formula	symmetry	case	method	remark	result
Ge3C	R3m	neutral C-on-Ge antisite (next to 3 C), 28-atom cell	r2SCAN	-	density of states within about 0.4 eV of the Fermi level 0.175 states/eV per atom
hexagonal diiron phosphide	-	Ni_Fe (15-fold site), 16.7% Ni-doped	PBE	-	density of states within about 0.4 eV of the Fermi level 0.764 states/eV per atom; spin polarisation near the Fermi level -43.68 %; net spin moment of the cell 6.881 μB; largest spin moment on one atom 2.048 μB
MnFe₂Pt₃Ni₆	Pmm2	Li_Ni (site 1 of 6), 16.7% Li-doped	PBEsol	-	density of states within about 0.4 eV of the Fermi level 0.806 states/eV per atom; spin polarisation near the Fermi level -25.75 %; net spin moment of the cell 13.36 μB; largest spin moment on one atom 3.352 μB
ZrMoS₄	P6̄m2	-	LDA	doubtful	density of states within about 0.4 eV of the Fermi level 0.199 states/eV per atom
Si4Ge3C	P-42m	neutral Ge vacancy (site 2 of 2), under -3% of biaxial strain in the (001) plane, 32-atom cell	WC	-	density of states within about 0.4 eV of the Fermi level 0.249 states/eV per atom
ordered HgS₀.₅Te₀.₅	R3m	Au_Hg (next to 3 S and 1 Te), 1-in-14 replacement	LDA	-	density of states within about 0.4 eV of the Fermi level 0.161 states/eV per atom
L10 AgAu	-	-	WC	-	density of states within about 0.4 eV of the Fermi level 0.266 states/eV per atom; energy of mixing from Ag and Au in the Fm-3m structure -63.33 meV/atom
WTiSi₂	P6̄m2	-	PBE	-	density of states within about 0.4 eV of the Fermi level 0.512 states/eV per atom
Nb₂Cd₃P₄	P4̄3m	Al_Cd, 1-in-12 replacement	PBEsol	-	density of states within about 0.4 eV of the Fermi level 0.554 states/eV per atom
ordered Hf₀.₂Ti₀.₈N	R3̄m	-	TPSS	-	density of states within about 0.4 eV of the Fermi level 0.404 states/eV per atom
RuCoAl₄	R3̄m	Co_Al× (10-fold site), cell size N_atoms = 24	PBE	-	density of states within about 0.4 eV of the Fermi level 0.576 states/eV per atom; spin polarisation near the Fermi level -16.25 %; net spin moment of the cell 1.746 μB; largest spin moment on one atom 1.288 μB
C15 HfZn₂	Fd3̄m	Hᵢ×, cell size N_atoms = 24	LDA	doubtful: the average over energy may be far from the value at the Fermi level itself, and can even change the other way	density of states within about 0.4 eV of the Fermi level 0.826 states/eV per atom
B2 ruthenium monoaluminide	Pm3̄m	-	AM05	-	density of states within about 0.4 eV of the Fermi level 0.732 states/eV per atom
Zr2CS MAX phase	P63/mmc	N substituting for S, 1 in 8	LDA	-	density of states within about 0.4 eV of the Fermi level 0.227 states/eV per atom
NiCuAl₅	R3m	-	PBE	-	density of states within about 0.4 eV of the Fermi level 0.388 states/eV per atom
IrCuAl₄	R3̄m	Fe_Ir, 1-in-4 replacement	PBEsol	-	density of states within about 0.4 eV of the Fermi level 0.411 states/eV per atom
Sr₂TiTaO₆	I4/m	-	PBE	-	density of states within about 0.4 eV of the Fermi level 0.211 states/eV per atom
TiN	I4/mmm	neutral N vacancy, under +3% of biaxial strain in the (001) plane, 32-atom cell	LDA	-	density of states within about 0.4 eV of the Fermi level 0.448 states/eV per atom
SrPtAs	P6₃/mmc	-	PBE	doubtful	density of states within about 0.4 eV of the Fermi level 0.498 states/eV per atom
NbWS₃Se	P3m1	-	r2SCAN	-	density of states within about 0.4 eV of the Fermi level 0.359 states/eV per atom
rhodium monoboride	P6₃/mmc	-	PBE	-	density of states within about 0.4 eV of the Fermi level 0.134 states/eV per atom
Ir₃Pt	Pmmn	Au_Pt, 25% Au-doped	PBEsol	-	density of states within about 0.4 eV of the Fermi level 1.085 states/eV per atom
TaWS₄	P3̄m1	S_W×, cell size N_atoms = 36	r²SCAN+rVV10	-	density of states within about 0.4 eV of the Fermi level 0.403 states/eV per atom
Sn₃Si₅Ge₄	P31m	-	optB88-vdW	-	density of states within about 0.4 eV of the Fermi level 0.090 states/eV per atom
ZrRuO₄	I4₁md	-	PBE	-	density of states within about 0.4 eV of the Fermi level 0.535 states/eV per atom
ordered Hf₀.₆Zr₀.₄N	C2/m	Sn_Zr, 1-in-6 replacement	PBE	-	density of states within about 0.4 eV of the Fermi level 0.295 states/eV per atom
eta-AuSn₄	Ccce	Ag_Au, 25% Ag-doped	PBE+D3	-	density of states within about 0.4 eV of the Fermi level 0.421 states/eV per atom
ZrMoSi	Fmmm	V_Si×, cell size N_atoms = 24	PBE	-	density of states within about 0.4 eV of the Fermi level 0.777 states/eV per atom
elemental lithium	P3̄m1	-	PBE	-	density of states within about 0.4 eV of the Fermi level 0.471 states/eV per atom
TaSiC₂	P3m1	-	vdW-DF-cx	-	density of states within about 0.4 eV of the Fermi level 0.255 states/eV per atom
maldonite (Au₂Bi)	-	Cd_Au, 6.25% Cd-doped	LDA	-	density of states within about 0.4 eV of the Fermi level 0.266 states/eV per atom
TaMoS₃Te	P3m1	P_S (site 3 of 3), 1-in-12 replacement	PBE+D3(BJ)	-	density of states within about 0.4 eV of the Fermi level 0.414 states/eV per atom